* LaPt₂Zn₃(101̄1) surface (No. 191), terminated by half a plane of Zn over Pt: r2SCAN E_surf 1.30 J/m^2
* c-diindium trioxide, nearest-neighbor N_O–Ge_In pair: r2SCAN metastable (4+/3+) thermodynamic transition level above the valence band edge -0.46 eV, metastable (3+/2+) thermodynamic transition level above the valence band edge 0.75 eV, metastable (2+/+) thermodynamic transition level above the valence band edge 0.59 eV, metastable (+/0) thermodynamic transition level above the valence band edge 0.91 eV